Hf2CoCuGe2 (11-20) [P3m1], film 8.1 angstroms in thickness by SCAN+rVV10 → work function 4.37 eV
cubic CaF2, K_Ca, 25% K doping by MN15-L → net spin moment of the cell 1 μB, largest spin moment on one atom 0.124 μB
VSiGe [P3212] by PET-MAD-S 1.6 (machine-learned potential) → formation energy -0.26 eV per atom
Sr4Sb2N (100) [I4/mmm], film 10.0 angstroms in thickness by HISS → density of states within about 0.2 eV of the Fermi level 0.962 states/eV per atom
NbTaMo7 [Fmm2] by HSE → calculated band gap 0.00 eV
MoPAs (010) [Cmc21], film 22.9 angstroms in thickness by r²SCAN → mean distance to the nearest neighbour 2.361 Å, distance between the film's outermost nuclei 21.99 Å, shortest distance between two atoms 2.277 Å
Y4As3Te [P63/mmc], V_As^0 (site 2 of 2), 48 atoms per supercell by GGA-PBEsol → density of states within about 0.4 eV of the Fermi level 0.293 states/eV per atom
TiSi [Cmmm], V_Si^0, 32 atoms per supercell by GGA-PBEsol → density of states within about 0.4 eV of the Fermi level 0.661 states/eV per atom
Ca2AuO2Br [R-3m], neutral Au vacancy, 24-atom cell by PBEsol+SOC → net spin moment of the cell 0.950 μB, largest spin moment on one atom 0.231 μB, largest orbital moment on one atom, in size 0.051 μB
Mg3Ag4Al [R-3m], V_Ag^0 (14-fold site), relative to the pure elements, supercell of 32 atoms by r²SCAN → formation energy 0.76 eV
Ca2SF2 [I4/mmm] by GGA-PBEsol (remark: doubtful: it relaxed to a cell whose proportions differ from the given one's by over 8%) → shear modulus (Hill average) 22.49 GPa, Young's modulus (Hill average) 60.84 GPa, elastic constant C11 150.6 GPa, elastic constant C12 26.07 GPa, elastic constant C13 31.53 GPa, elastic constant C33 139.5 GPa
YZnGa3 (100) [I4mm], film 6.2 angstroms in thickness by HSE (remark: doubtful: it includes the strain energy of another functional's geometry) → surface energy 0.87 J/m²
Sc5AlN6 [Pmmm], V_Sc^0 (site 3 of 3), relative to the pure elements, supercell of 48 atoms by PET-OMat-S (machine-learned potential) → formation energy 9.06 eV
V4CrMn [P4/mmm], neutral Cr-on-V antisite (next to 4 Cr, 1 Mn and 9 V), 24-atom cell by mBEEF → density of states within about 0.4 eV of the Fermi level 0.818 states/eV per atom
W3MoS7Se [Pm], two-dimensional crystal, 2L by HSE06@PBE → calculated band gap 1.72 eV
MoMnGaC [P63mc], V_Mo^0, 32 atoms per supercell by r2SCAN+rVV10 → density of states within about 0.4 eV of the Fermi level 0.391 states/eV per atom, spin polarisation near the Fermi level -31.07 %, net spin moment of the cell 18.05 μB, largest spin moment on one atom 2.646 μB
Co6Ga5Ge [Cmmm] by HSE03 → density of states within about 0.4 eV of the Fermi level 0.334 states/eV per atom, spin polarisation near the Fermi level -15.29 %, largest spin moment on one atom 0.994 μB
BiSb2GaSe6, two-dimensional crystal by HSE (remark: doubtful) → electron affinity 4.63 eV
Ag3Cu7 (101) [P4/mmm], film 5.6 angstroms in thickness by EAM (force field) → surface energy 1.43 J/m²
La2ZnVO6 [R-3] by r²SCAN → volume 12.0 Å³ per atom
Ti2NbIn (110) [Fm-3m], film 11.6 angstroms in thickness by r2SCAN+rVV10 → surface energy 2.13 J/m²
MnFe7 [P4/mmm], Ti substituting for Mn, 1 in 4 by r²SCAN (remark: doubtful: the cell isn't fully relaxed) → density of states within about 0.4 eV of the Fermi level 0.819 states/eV per atom, spin polarisation near the Fermi level -53.17 %, net spin moment of the cell 80.92 μB, largest spin moment on one atom 3.275 μB
CoNiSi [Pnma], Mg substituting for Co, 1 in 8 by r²SCAN → density of states within about 0.4 eV of the Fermi level 0.620 states/eV per atom
SnGeSc4Te8 [C222] by rSCAN (remark: doubtful: it includes the strain energy of another functional's geometry) → formation energy -0.96 eV per atom
Fe5Co7 [P3m1], Ir_Co (site 7 of 7), 14.3% Ir doping by TASK (remark: doubtful: the result may owe much to the strain of another method's geometry) → net spin moment of the cell 24.82 μB, largest spin moment on one atom 2.830 μB
SrMgAu5 (100) [I-4m2], film 7.1 angstroms in thickness by rev-vdW-DF2 → density of states within about 0.2 eV of the Fermi level 0.325 states/eV per atom
HfNbCN [P3m1], V_C^0 (next to 6 Nb), 32 atoms per supercell by r²SCAN → density of states within about 0.4 eV of the Fermi level 0.351 states/eV per atom
Ga2TeSe [P-6m2], V_Ga^0 (next to 1 Ga and 3 Se), relative to the pure elements, supercell of 32 atoms by rev-vdW-DF2 → formation energy 2.41 eV
cinnabar-type CdTe [P3121], Au substituting for Cd, 1 in 12 by HSE (remark: doubtful: it includes the strain energy of another functional's geometry) → substitution energy 1.66 eV
β-Nb2C by GAM (remark: doubtful: it includes the strain energy of another functional's geometry) → formation energy -0.18 eV per atom; vs observed: Nb2C (hexagonal): formation enthalpy = -186.2 kJ/mol (298 K)
Ta4W5 [P-3m1] by EAM (force field) → elastic constant C44 101.9 GPa, Poisson's ratio (Hill average) 0.307, longitudinal speed of sound in a polycrystal 4.665 km/s, transverse speed of sound in a polycrystal 2.460 km/s, elastic Debye temperature 320.4 K
Cd5STeSe3 [Cm] by GGA-PBEsol (remark: doubtful: the cell and its end members may not have kept one structure) → energy of mixing from Cd5STe4 and Cd5SSe4 in the C2/m structure 4.516 meV/atom